TaSTe in P-6m2, no. 187
functional: r2SCAN
mean density of states in a window of roughly ±0.2 eV centred on E_F: 1.096 states/eV per atom

NiAl2 in Immm
functional: PBE
mean density of states in a window of roughly ±0.2 eV centred on E_F: 0.266 states/eV per atom
⟨v_F⟩: 7.721 10⁵ m/s

chromium diselenide in P-3m1, no. 164, +1.5% biaxial strain in the (0001) plane, other dimensions held
functional: rev-vdW-DF2
mean density of states in a window of roughly ±0.2 eV centred on E_F: 0.596 states/eV per atom
⟨v_F⟩: 3.683 10⁵ m/s
spin polarisation near the Fermi level: 68.50 %
largest local magnetic moment (spin contribution): 2.519 μ_B
energy difference ΔE with respect to the unstrained lattice: 3.752 meV/atom
average in-plane stress (tensile positive): 2.064 GPa

antiperovskite AlCo3C, on the lattice of MgCo3C
functional: PBE
remark: doubtful
mean density of states in a window of roughly ±0.2 eV centred on E_F: 0.577 states/eV per atom

Tl2KVF6 in Fm-3m
functional: PBE
mean density of states in a window of roughly ±0.2 eV centred on E_F: 0.747 states/eV per atom
spin polarisation near the Fermi level: 100 %
largest local magnetic moment (spin contribution): 2.049 μ_B

Mn2Pd in P-3m1, no. 164
functional: PBE
remark: doubtful
mean density of states in a window of roughly ±0.2 eV centred on E_F: 1.214 states/eV per atom
⟨v_F⟩: 3.005 10⁵ m/s

VNbO4 in Cmmm, no. 65
functional: BLYP
mean density of states in a window of roughly ±0.2 eV centred on E_F: 0.538 states/eV per atom
spin polarisation near the Fermi level: 80.97 %
largest local magnetic moment (spin contribution): 1.479 μ_B

TlGaBi2 in P4/mmm, no. 123, -1% biaxial strain in the (001) plane
functional: LDA
remark: doubtful
mean density of states in a window of roughly ±0.2 eV centred on E_F: 0.443 states/eV per atom
⟨v_F⟩: 6.551 10⁵ m/s

TiNiGeSi in Pm, no. 6, +1.6% biaxial strain in the (001) plane, other dimensions held
functional: PBEsol
mean density of states in a window of roughly ±0.2 eV centred on E_F: 0.632 states/eV per atom
energy difference ΔE with respect to the unstrained lattice: 6.568 meV/atom
average in-plane stress (tensile positive): 4.617 GPa

WCoSi in P3112, no. 151
functional: PBEsol
mean density of states in a window of roughly ±0.2 eV centred on E_F: 0.779 states/eV per atom

KYCrO3 in Imm2, no. 44
functional: PBEsol
remark: not the ground state
mean density of states in a window of roughly ±0.2 eV centred on E_F: 0.424 states/eV per atom
spin polarisation near the Fermi level: 74.32 %
largest local magnetic moment (spin contribution): 2.224 μ_B

Li6CSe in P-6m2, no. 187
functional: r2SCAN
mean density of states in a window of roughly ±0.2 eV centred on E_F: 0.081 states/eV per atom

Hf2CN in R-3m, no. 166
functional: PBE
mean density of states in a window of roughly ±0.2 eV centred on E_F: 0.215 states/eV per atom
⟨v_F⟩: 9.209 10⁵ m/s

TiVCrN3 in P3m1, no. 156
functional: PBE
mean density of states in a window of roughly ±0.2 eV centred on E_F: 0.490 states/eV per atom
spin polarisation near the Fermi level: -1.46 %
largest local magnetic moment (spin contribution): 2.397 μ_B

NiO in Fm-3m, -1.6% biaxial strain in the (110) plane
functional: PBE
remark: not the ground state
mean density of states in a window of roughly ±0.2 eV centred on E_F: 0.559 states/eV per atom
⟨v_F⟩: 2.977 10⁵ m/s
spin polarisation near the Fermi level: 7.08 %
largest local magnetic moment (spin contribution): 1.443 μ_B
measured: unstrained NiO (rock salt, Fm-3m): ordered moment 1.8 μB (for Ni, approximate)

ordered Ta0.5Nb0.5C in R-3m, no. 166
functional: WC
mean density of states in a window of roughly ±0.2 eV centred on E_F: 0.337 states/eV per atom
⟨v_F⟩: 7.651 10⁵ m/s

iron palladium in Pm-3m, no. 221
functional: PBEsol
remark: not the ground state
mean density of states in a window of roughly ±0.2 eV centred on E_F: 1.466 states/eV per atom
⟨v_F⟩: 2.792 10⁵ m/s
spin polarisation near the Fermi level: -83.16 %
largest local magnetic moment (spin contribution): 3.000 μ_B
measured: FePd (CuAuI type, P4/mmm): ordered moment 2.85 μB (for Fe)

B2 ScAg in Pm-3m, no. 221
functional: LDA
mean density of states in a window of roughly ±0.2 eV centred on E_F: 0.846 states/eV per atom
⟨v_F⟩: 4.398 10⁵ m/s
VRH shear modulus G: 32.94 GPa
Hill-averaged Young's modulus: 89.22 GPa
C11: 124.8 GPa
C12: 90.80 GPa

PtAuIn4 in R-3m, no. 166
functional: r2SCAN
mean density of states in a window of roughly ±0.2 eV centred on E_F: 0.322 states/eV per atom

WNbS2Se2 in P3m1, no. 156, -3% biaxial strain in the (0001) plane
functional: PBE+D3(BJ)
mean density of states in a window of roughly ±0.2 eV centred on E_F: 0.473 states/eV per atom
energy difference ΔE with respect to the unstrained lattice: 27.74 meV/atom
average in-plane stress (tensile positive): -7.742 GPa

Mn3AuZn2 in Cmmm, no. 65
functional: PBEsol
mean density of states in a window of roughly ±0.2 eV centred on E_F: 0.857 states/eV per atom
spin polarisation near the Fermi level: -56.69 %
largest local magnetic moment (spin contribution): 3.172 μ_B

WReS2Te2 in P-6m2, no. 187
functional: revPBE
mean density of states in a window of roughly ±0.2 eV centred on E_F: 0.327 states/eV per atom

In2GaAlSb4 in P3m1, no. 156
functional: PBE
remark: doubtful
mean density of states in a window of roughly ±0.2 eV centred on E_F: 0.026 states/eV per atom

ScZrCo2In in Cmmm, at 5 GPa
functional: PBEsol
mean density of states in a window of roughly ±0.2 eV centred on E_F: 0.957 states/eV per atom

AuSbTe2 in R3m, no. 160
functional: PBE
mean density of states in a window of roughly ±0.2 eV centred on E_F: 0.598 states/eV per atom
⟨v_F⟩: 8.055 10⁵ m/s

ZnAuAlO4 in R3m, no. 160, at 8 GPa
functional: PBEsol
mean density of states in a window of roughly ±0.2 eV centred on E_F: 0.310 states/eV per atom

Hf2TiNb2N5 in I4mm
functional: r2SCAN
mean density of states in a window of roughly ±0.2 eV centred on E_F: 0.358 states/eV per atom

vanadium diselenide, two-dimensional (2D) nanosheet
functional: PBEsol
mean density of states in a window of roughly ±0.2 eV centred on E_F: 0.535 states/eV per atom
spin polarisation near the Fermi level: -10.92 %
largest local magnetic moment (spin contribution): 0.639 μ_B

Cr3FeSi4 in R3, +3.6% biaxial strain in the (0001) plane, other dimensions held
functional: LDA
mean density of states in a window of roughly ±0.2 eV centred on E_F: 1.320 states/eV per atom
largest local magnetic moment (spin contribution): 0.003 μ_B

PbGe3 in C2/m, no. 12
functional: PBE
mean density of states in a window of roughly ±0.2 eV centred on E_F: 0.151 states/eV per atom
VRH shear modulus G: 24.46 GPa
Hill-averaged Young's modulus: 62.03 GPa
ν_H: 0.268
polycrystalline longitudinal sound velocity: 3.540 km s⁻¹
polycrystalline shear wave velocity: 1.993 km s⁻¹

YHfC4 in Pmmm, no. 47, +1% biaxial strain in the (001) plane
functional: revPBE
mean density of states in a window of roughly ±0.2 eV centred on E_F: 0.203 states/eV per atom

TiS2 in P-3m1
functional: PBEsol
remark: doubtful
mean density of states in a window of roughly ±0.2 eV centred on E_F: 0.196 states/eV per atom